DFT results

1. gas-phase reaction e + MoH₂F₄ → MoHF₄⁺ + H + 2e with rearrangement of the fragment ion: ωB97M-V//ωB97X-D3(BJ) (remark: not checked against measurements; spin-contaminated; lacks the spin-orbit correction) thermochemical threshold at 0 K 10.73 eV
2. the gas-phase dissociative electron attachment e⁻ + InMe(iBu) → InMe + iBu⁻: PBE0-D3(BJ)//ωB97X-D3(BJ) (remark: not checked against measurements) thermochemical threshold at 0 K 1.03 eV
3. Br-loss channel forming PBr⁻ in DEA to gaseous PBr₂: r2SCAN-D4//ωB97X-D3(BJ) (remark: not checked against measurements) thermochemical threshold at 0 K 1.60 eV
4. gas-phase DEA channel IrCl(OH) + e⁻ → IrCl⁻ + OH: CCSD(T)//ωB97X-D3(BJ) (remark: not checked against measurements; a ground state's spin is unsure) thermochemical threshold at 0 K 1.87 eV
5. dissociative electron ionisation of an isolated Ge(SH)₂ molecule into Ge(SH)⁺, neutral SH and 2 outgoing electrons: r2SCAN-D4//ωB97X-D3(BJ) (remark: not checked against measurements) thermochemical threshold at 0 K 10.73 eV
6. gas-phase dissociative electron attachment e⁻ + TiCl3(OSiMe3) → TiCl3⁻ + OSiMe3: B2GP-PLYP-D3(BJ)//ωB97X-D3(BJ) (remark: not checked against measurements) thermochemical threshold at 0 K 3.12 eV
7. dissociation of an isolated GeCl₃(OCH₂CF₃) molecule into GeCl₂(OCH₂CF₃) and Cl⁻ upon capture of a free electron: PBE0-D3(BJ)//ωB97X-D3(BJ) (remark: not checked against measurements) thermochemical threshold at 0 K 0.22 eV
8. gas-phase ion-pair formation e⁻ + TiMe4 → TiMe3⁺ + CH3⁻ + e⁻: r2SCAN-D4//ωB97X-D3(BJ) (remark: not checked against measurements) thermochemical threshold at 0 K 9.58 eV
9. dissociation of an isolated ClO₃ molecule into ClO₂ and O⁻ upon capture of a free electron: r2SCAN-D4//ωB97X-D3(BJ) (remark: not checked against measurements) thermochemical threshold at 0 K 0.36 eV
10. the gas-phase dissociative ionization e⁻ + AlH(OtBu) → AlH⁺ + OtBu + 2 e⁻: CCSD(T)//ωB97X-D3(BJ) (remark: not checked against measurements) thermochemical threshold at 0 K 11.82 eV
11. gas-phase ion-pair formation e⁻ + SiEt(NMe2)3 → SiEt(NMe2)2⁺ + NMe2⁻ + e⁻: r2SCAN-D4//ωB97X-D3(BJ) (remark: not checked against measurements) thermochemical threshold at 0 K 8.56 eV
12. the gas-phase dissociative electron attachment e⁻ + InCpMe → InMe + Cp⁻: B2GP-PLYP-D3(BJ)//ωB97X-D3(BJ) (remark: not checked against measurements) thermochemical threshold at 0 K -0.59 eV
13. gas-phase dissociative electron attachment e⁻ + Rh(allyl)(CO)3 → Rh(CO)3 + allyl⁻: PBE0-D3(BJ)//ωB97X-D3(BJ) (remark: not checked against measurements) thermochemical threshold at 0 K 1.81 eV
14. the gas-phase dissociative electron attachment e⁻ + PMe2(iPr) → PMe2 + iPr⁻: r2SCAN-D4//ωB97X-D3(BJ) (remark: not checked against measurements) thermochemical threshold at 0 K 2.97 eV
15. dissociation of an isolated SiFI molecule into SiF and I⁻ upon capture of a free electron: ωB97M-V//ωB97X-D3(BJ) (remark: not checked against measurements) thermochemical threshold at 0 K 0.15 eV
16. the gas-phase dissociative electron attachment e⁻ + PHCl2 → PHCl⁻ + Cl: B2GP-PLYP-D3(BJ)//ωB97X-D3(BJ) (remark: not checked against measurements) thermochemical threshold at 0 K 1.88 eV
17. TaF₄(OH₂)⁺ formation from gas-phase TaF₅(OH₂) (e⁻ + TaF₅(OH₂) → TaF₄(OH₂)⁺ + F + 2e⁻): B2GP-PLYP-D3(BJ)//ωB97X-D3(BJ) (remark: not checked against measurements) thermochemical threshold at 0 K 12.84 eV
18. gas-phase ion-pair formation e⁻ + WOF4(NHMe2) → WOF3(NHMe2)⁺ + F⁻ + e⁻: r2SCAN-D4//ωB97X-D3(BJ) (remark: not checked against measurements) thermochemical threshold at 0 K 8.87 eV
19. gas-phase ion-pair formation e⁻ + ZnEt(NiPr2) → Zn(NiPr2)⁻ + C2H5⁺ + e⁻: ωB97M-V//ωB97X-D3(BJ) (remark: not checked against measurements) thermochemical threshold at 0 K 9.71 eV
20. F-loss channel forming CHF₂CFCF₃⁻ in DEA to gaseous CF₃CF₂CHF₂, parent molecule: 1,1,1,2,2,3,3-heptafluoropropane: r2SCAN-D4//ωB97X-D3(BJ) (remark: not checked against measurements) thermochemical threshold at 0 K 2.65 eV
21. the gas-phase dissociative electron attachment e⁻ + BMe2(NSi2H6) → BMe2 + NSi2H6⁻: ωB97M-V//ωB97X-D3(BJ) (remark: not checked against measurements) thermochemical threshold at 0 K 2.85 eV
22. gas-phase dissociative ionization e⁻ + InMe2(NHMe) → InMe2 + NHMe⁺ (rearranged) + 2 e⁻: CCSD(T)//ωB97X-D3(BJ) (remark: not checked against measurements) thermochemical threshold at 0 K 8.98 eV
23. dissociative electron ionisation of an isolated Cr(OH)₂ molecule into Cr(OH)⁺, neutral OH and 2 outgoing electrons: CCSD(T)//ωB97X-D3(BJ) (remark: not checked against measurements) thermochemical threshold at 0 K 11.86 eV
24. the gas-phase dissociative ionization e⁻ + CF3OCF=CF2 → CF3OCFCF + F⁺ + 2 e⁻, parent molecule: perfluoro(methyl vinyl ether): B2GP-PLYP-D3(BJ)//ωB97X-D3(BJ) (remark: this method's mean absolute error is over its lab check's limit) thermochemical threshold at 0 K 22.78 eV